Compound & Functional & Result \\
\hline
MoGe$_{2}$ (101)/Ni (100) stack & r2SCAN+rVV10 & interface separation energy 4.41 J/m²; shortest interfacial contact distance 2.26 angstrom; contact potential difference (CPD) -0.366 eV \\
BaAg$_{5}$ (11$\bar{2}$1)/TiSi (110) stack & r2SCAN+rVV10 & interface separation energy 1.76 J/m²; shortest interfacial contact distance 2.50 angstrom; contact potential difference (CPD) -0.816 eV \\
NiAs (10$\bar{1}$0)/LiPb (11$\bar{2}$0) stack & r2SCAN+rVV10 & interface separation energy 1.38 J/m²; shortest interfacial contact distance 2.46 angstrom; contact potential difference (CPD) 1.22 eV \\
WS$_{2}$ (0001)/MgF$_{2}$ (101) stack & r2SCAN+rVV10 & interface separation energy 0.289 J/m²; shortest interfacial contact distance 2.99 angstrom; interfacial dipole energy -0.105 eV \\